First-principles data

With WC, we obtain for Se substituting for Cl (site 4 of 4) in KMo2O2Cl7 (C2/c) (1 in 14) a calculated largest gap near E_F of 0.717 eV and a calculated E_LUMO − E_HOMO of 0.717 eV.

With LDA, we obtain for a neutral Co-on-Ni antisite defect (site 1 of 4) in IrCoNi₄Al₆ (I4mm, No. 107) (24-atom cell, from the pure elements) (remark: doubtful: it includes the strain energy of another functional's geometry) an E_f of 0.13 eV.

Calculations on Cd at the Mn position in MnFe₂Al (I4/mmm, No. 139) (1 in 8) with PBEsol yield a substitutional energy of 2.48 eV.

With r2SCAN, we obtain for the (100) surface of MgAg8In2 (C2/m) (21.5 Å film) a nearest-neighbor distance averaged over all atoms of 2.873 Å, a vertical distance between the film's topmost and bottommost nuclei of 20.84 Å and a shortest interatomic distance of 2.847 Å.

Calculations on a (112̄0)-oriented surface of PtAuBi₂ (R3̄m, No. 166) (8.0 Å film) with r2SCAN yield a work function φ of 4.38 eV.

Calculations on a neutral Si vacancy (site 4 of 9) in Sn2Ge5Si9 (P1) (32-atom cell, from the pure elements) with HSE06 (remark: doubtful: it includes the strain energy of another functional's geometry) yield an E_f of 2.13 eV.

Calculations on MgY6Ru5 (Immm) with PBEsol yield a volume of 19.7 Å³/atom.

Calculations on a (110)-oriented surface of Zr₈N₃O₂ (C2/m, No. 12) (5.5 Å film) with WC yield a density of states within about 0.2 eV of the Fermi energy of 0.874 states/eV per atom.

With HSE06, we obtain for K at the Sr position in SrZn₅ (P6/mmm, No. 191) (1 in 6) a density of states within about 0.4 eV of the Fermi energy of 0.339 states/eV per atom.

With AM05, we obtain for Pb at the Al position in AgAlGeO₄ (I4̄, No. 82) (1 in 5) (remark: doubtful: it includes the strain energy of another functional's geometry) a substitutional energy of 5.92 eV.

With r2SCAN, we obtain for a neutral vacant La site in CaLaIr (Pnma, No. 62) (24-atom cell, from the pure elements) an E_f of 2.57 eV.

Calculations on a neutral vacant Zn site (site 2 of 3) in Ag₆Zn₆Sn (C2/m, No. 12) (26-atom cell) with optB88-vdW yield a density of states within about 0.4 eV of the Fermi energy of 0.303 states/eV per atom.

With PBEsol, we obtain for Mg₂La₂Bi₂O (I4/mmm, No. 139) a volume of 23.9 Å³/atom.

Calculations on SrMgInAl₂ (Imm2, No. 44) with r²SCAN+D3(BJ) yield a density of states within about 0.4 eV of the Fermi energy of 0.243 states/eV per atom.

With HSE06, we obtain for a (100)-oriented surface of ordered Ba₀.₅Ca₀.₅ (P4/nmm, No. 129) (9.3 Å film) a density of states within about 0.2 eV of the Fermi energy of 1.054 states/eV per atom.

With HISS, we obtain for TaRuCo₂ (I4/mmm, No. 139) a calculated energy gap of 0.00 eV.

Calculations on In substituting for Ga in Ba3Ga2Al3 (P63/mmc) (1 in 8) with HISS yield a density of states within about 0.4 eV of the Fermi energy of 0.321 states/eV per atom.

Calculations on N at the O position (4-fold site) in RbCrS₂O₈ (P3̄, No. 147) (1 in 24) with EV93 (remark: doubtful: the moment doesn't fit the electron count, so bands are partly filled on this k-mesh) yield a total magnetic moment per cell of 9.662 μ_B and a largest single-site spin moment (m_max) of 2.792 μ_B.

With r2SCAN, we obtain for a neutral vacant In site (5-fold site) in RbIn₄ (I4/mmm, No. 139) (25-atom cell) a density of states within about 0.4 eV of the Fermi energy of 0.395 states/eV per atom.

Calculations on a (100)-oriented surface of PdAg₄Sn (C2/m, No. 12) (8.6 Å film) with r²SCAN+SOC (remark: doubtful) yield a work function φ of 4.24 eV.

Calculations on Li8SnGeO8 (Amm2) with PBEsol yield a frequency of the highest optical mode at Γ in the computed cell of 720.9 cm⁻¹ and a Li₄GeO₄–Li₄SnO₄ mixing energy (Cmcm endmembers as reference) of 4.099 meV atom⁻¹.

With r2SCAN, we obtain for I at the Br position in NaCl-type RbBr (1 in 16) an a-axis length of 6.961 Å, a mean dopant-site bond length (CN = 6) of 3.578 Å and a relative change in volume per atom of 1.420 %.

Calculations on a (100)-oriented surface of In₃GaAs₂Sb₂ (C2/m, No. 12) (13.4 Å film) with PBEsol yield a work function φ of 4.03 eV.

With MACE-MPA-0 (machine-learned potential), we obtain for CaGa₂B₂O₇ (R3̄c, No. 167) a frequency of the highest optical mode at Γ in the computed cell of 1220 cm⁻¹.